First-principles data

Crystal & Symmetry & System & Theory & Remark & Result \\
\hline
Mg1 O1 & - & interstitial H atom next to N on the O site, global-minimum configuration found for each charge state & DD-r2SCAN & the supercell may bias an open shell's anisotropy; not checked against measurements & biaxial strain coefficient of the defect formation energy ((001) plane, tensile positive), lowest value over all orientations, charge state +1, Fermi energy at the valence-band edge -111 meV/%; (dE_f/dε_∥)_max over orientations, (001) biaxial strain, tension positive, q = +1, EF = E_VBM -97 meV/%; dE_f/dε for uniaxial stress ∥ [110] (ε > 0 in tension, q = +1, EF = E_VBM, min. over orientations) -71 meV/%; maximum strain derivative of the defect formation energy over orientations, uniaxial tension along [110], charge state +1, Fermi level at the VBM -24 meV/% \\
Ga1 In1 O4 Zn1 & P2/m & Li on the Zn site next to a Ga antisite on the Zn site, Ga and Zn ordered in rows, charge 0, atom: Li with 5 O at 1.93 to 2.46 Å, part of the defect & PBEsol ΔSCF on r2SCAN geometries & such values missed their lab check, which had only other elements & ΔEB(Li 1s) relative to Li_Zn (q = -1) 0.39 eV \\
amorphous HfO₂ film surface with an areal OH density of 6.7/nm² & - & reaction OH* + EtOH → OEt* + H2O (EtOH = ethanol), in-plane cell area 1.19 nm² & r2SCAN+rVV10 & one patch of a glass that a learned potential made & Bader net atomic charge of the reacting Hf at the saddle point 2.74 e; Bader net atomic charge of the reacting H at the saddle point 0.62 e \\
bare Mo(110) & - & gain peak (mostly the wag of CH2 bonded to C and S) in the infrared difference spectrum (after less before, reacting groups only, field normal to the surface, 20 cm-1 line width) of the step EtSH → SEt* + H* (EtSH dissociates at a bond to H), 1.1 nm² cell & r2SCAN+rVV10 & such values missed their lab check in r2SCAN+rVV10; the product may have lower forms & harmonic frequency 1238 cm-1 \\
amorphous Al₂O₃ film surface with an areal OH density of 7.2/nm² & - & HfCl4 adsorbed on a full inhibitor layer of bis(dimethylamino)dimethylsilane (bound by SiMe2(NMe2)2 + H* → SiC4H12N* + C2H7N; 1.8 per nm²), A = 1.11 nm², P = 10 Pa & transition-state theory on r2SCAN+rVV10 & not checked against measurements; one patch of a glass that a learned potential made; the slab has a lower form; with estimated vibrations & log10(equilibrium coverage) of the molecularly adsorbed species at 250 °C, as a fraction of sites and with reactions neglected -1.4 \\
free-standing (111) slab of polar orthorhombic (Pca21) ZrO₂ with 3 cation layers & - & polar axis [001], H₂O-covered surfaces (4 H₂O/46 Å² each) & r2SCAN on r2SCAN+rVV10 geometries & not checked against measurements; includes the effect of the field from its faces' net charge & slab energy in excess of the bulk crystal and free H₂O at 0 K, divided by the total area of both surfaces -0.285 J m-2; excess energy over the bulk monoclinic (P21/c) polymorph and free H₂O molecules at 0 K -85.6 meV per cation \\
3-atom Cu cluster on TiN(111), with a full layer of O in the places of the next N, and H on one O in three & - & most stable structure located, not reacted with the substrate & DFT-PBEsol & the same calculation in r2SCAN+rVV10 missed its lab check; the intact adatom is only metastable; an idealized termination & per-atom dissociation energy of the supported cluster into isolated adatoms 1.03 eV; adatom detachment energy (one atom, final state an isolated adatom) 1.73 eV \\
bare wurtzite ZnO(10-10) & - & ordered monolayer of the thiol C12H26S (R-SH → RS* + H*, R = dodecyl, H* on a surface anion), 2.98 molecules/nm², 1 per cell & rev-vdW-DF2 & this kind of calculation missed its lab check; such changes were mostly too negative & work function shift relative to the uncoated surface, from the vacuum potential step in the absence of band bending -1.19 eV \\
α-AlF₃(011̄2), five-coordinated site & - & reaction AlCl* + 2 F* → Al vacancy + AlF2Cl(g) at a top Al atom (originally bonded to 5 F), 1.92 nm² slab cell & ωB97M-V//r2SCAN+rVV10 & not checked against measurements; a state may be metastable & etch product desorption energy 4.71 eV \\
SiC & F-43m & Pb on Si's site at the coherent twin boundary on (111), a rotation twin, charge 0 & PBEsol on r2SCAN geometries & not checked against measurements & segregation energy at the site closest to the fault plane (negative = bound) -0.045 eV \\
HfZrO4 & Pc & interstitial H, polar orthorhombic phase, Hf and Zr in alternate (001) planes, charge +1, atom: Hf with 7 O at 2.08 to 2.19 Å and 1 H at 2.46 Å, 2.5 Å from the defect & HSE06 ΔSCF on r2SCAN geometries & such values missed their lab check, which had only other elements; the frozen core may make Hf's shifts 10 to 20% too large & Hf 4f core-level shift relative to the perfect crystal 0.26 eV \\
Al-terminated CsCl-type NiAl(100) with 7.6 H atoms per nm², deposited at random and annealed & - & mean of 2 samples, 131 Å² surface cell & DFT-r2SCAN & not checked against measurements & share of surface-reflected electrons that conserve k∥ 0.41; R_inter (fraction of electrons reflected into another band) 0.05 \\